Simulation summary

- Co5Ir7 (Cmmm): DFT (PBEsol) magnetic moment per atom 0.4 μB per atom
- AlGaIn₂Sb₄ (P4̄m2), Cd at the In position (Cd_In) (site 2 of 3), 1 out of 8: HSE06 hybrid DFT (remark: doubtful) total magnetic moment per cell 0.000 μ_B, largest on-site spin moment 0.000 μ_B
- AlCoLa₂O₆ (R3̄), Zn at the Co position (Zn_Co), 1 out of 4: r2SCAN+rVV10 (remark: doubtful: the cells may be in different spin or electronic states, so their differences needn't come from the stated change) computed maximum gap around the Fermi energy 1.283 eV
- Ga₃InN₃As(010) (Cm), 7.0 Å slab: HSE06 hybrid DFT computed smallest direct gap 1.492 eV
- Al₂CaTe₄(100) (I422), 12.0 Å slab: r2SCAN meta-GGA electron affinity χ 3.8 eV
- Na₃TeH (Pm3̄m): r2SCAN meta-GGA atomic volume 21 Å3/atom
- Au2CuZn4 (R-3m): PET-OMat-S (machine-learned potential) (remark: without LO-TO splitting) ω_max(Γ) 172 1/cm
- Hf₄SnC₂Bi (P6̄m2), neutral Bi-on-Hf antisite (Bi_Hf) (site 1 of 2), periodic cell with 32 atoms: MS-B86bl density of electronic states g(E) within roughly 0.4 eV on either side of the Fermi level 0.392 states/eV per atom
- BiSb₃Se₄Te₂ (Cm), two-dimensional crystal, 3 layers thick: r2SCAN+D3(BJ) computed E_g 0.8 eV
- Ca2HfO4 (Pbam): MACE-MPA-0 (machine-learned potential) bulk modulus 129 GPa
- Mg6IrPd2 (P-3m1), (10-10) surface, 7.9 Å film: r2SCAN meta-GGA workfunction 3.8 eV
- ZrS₂Br₂, Sb at the S position (Sb_S) (site 1 of 2) in a sheet, Sb doping level: 8.33%: BEEF-vdW total magnetic moment per cell 1 μ_B, largest on-site spin moment 0.192 μ_B
- AlSCl (P3m1), sheet, 3 layers: r2SCAN meta-GGA (remark: doubtful) electron affinity χ 7.0 eV
- ZnNiHfMg (F4̄3m), Cd at the Mg position (Cd_Mg), 1 out of 8: BEEF-vdW substitutional energy 0.4 eV
- PbCoO₆At (P312), neutral F interstitial defect (Fᵢ), periodic cell with 27 atoms: r2SCAN meta-GGA largest host-atom relaxation distance 0.175 Å
- willemite-type zinc germanate, Bi at the Ge position (Bi_Ge), 1 out of 6: OFR2 (remark: doubtful: it includes the strain energy of another functional's geometry) substitutional energy 3.4 eV
- ordered ZnSe₀.₂₅S₀.₇₅ (Cm): DD-r2SCANH computed E_g 3.5 eV
- Ge8SSe3Te4 (Pm): OFR2 computed maximum gap around the Fermi energy 0.596 eV, computed highest occupied to lowest unoccupied eigenvalue gap 0.596 eV
- Cs₂Te₃ (Immm), neutral missing Te atom (v_Te) (4-fold site), 35-atom cell, Cs-rich growth conditions: SevenNet-l3i5 (machine-learned potential) defect formation energy -0.6 eV
- In4Al2P2Sb3As (Pm): r2SCAN meta-GGA ρ_calc 4.901 g cm⁻³, mean nearest-neighbour (NN) spacing 2.555 Å, unit-cell parameter a 7.494 Å, lattice parameter b 4.331 Å, lattice constant c 10.60 Å, ∠(a, c) of the conventional cell 90.19 °
- BiSeBr (P3m1), sheet, 1 layer: rVV10 hole effective mass m_h* harmonically averaged over directions 0.969 m₀
- Pd6Sn2Te (P-62m): vdW-DF-cx density of electronic states g(E) within roughly 0.4 eV on either side of the Fermi level 0.363 states/eV per atom
- GaAlIn₂S₄ (C2): PET-OMat-S (machine-learned potential) atomic volume 26 Å3/atom
- Ga₂S₂Te (I4₁md), Ta at the Ga position (Ta_Ga), 1 out of 16: r2SCAN meta-GGA total magnetic moment per cell 2 μ_B, largest on-site spin moment 1.001 μ_B
- Al₄ScY₅(110) (P4/mmm), 7.5 Å slab: BEEF-vdW workfunction 3.7 eV
- YAl(110) (Pm3̄m), 10.1 Å slab: DFT-LDA workfunction 3.5 eV
- InRuO₄ (P2/c): DFT (PBEsol) (remark: not the ground state; doubtful; without LO-TO splitting) ω_max(Γ) 718 1/cm
- cubic perovskite strontium ferrate(IV), Cr at the Fe position (Cr_Fe), 1 out of 7: r2SCAN meta-GGA unit-cell parameter a 3.832 Å, average nearest-neighbor distance at the 6-coordinate dopant site 1.890 Å, per-atom volume change ΔV/V_0 0.369 %
- Rb2Ag2HfTe4 (C222): DFT (PBEsol) computed E_g 1.3 eV
- Al₈Cu₄Zr (C2/m), Zn at the Al position (Zn_Al) (12-fold site), 1 out of 16: HSEsol density of electronic states g(E) within roughly 0.4 eV on either side of the Fermi level 0.255 states/eV per atom
- Sc4GaGeC2 (P-6m2): r2SCAN+SOC (remark: doubtful: it includes the strain energy of another functional's geometry) formation energy -0.7 eV atom⁻¹
- GaAlIn₂Sc₈ (Imm2): DFT (PBEsol) atomic volume 21 Å3/atom